{"formula": "NaCo4As12 (sodium cobalt arsenide)", "sg": "Im-3, #204", "xc": "r2SCAN", "maximum local moment m_max [μ_B]": 0.25, "spontaneous magnetization [T]": 0.039, "Fermi-level spin polarization magnitude [%]": 71, "energy of the lowest non-ferromagnetic order relative to the ferromagnetic state [meV per magnetic atom]": 5}
{"formula": "Ti2ZnGa intermetallic", "sg": "P4/mmm, #123", "xc": "r2SCAN", "maximum local moment m_max [μ_B]": 0.88, "spontaneous magnetization [T]": 0.00, "Fermi-level spin polarization magnitude [%]": 0.00, "energy of the lowest non-ferromagnetic order relative to the ferromagnetic state [meV per magnetic atom]": -19}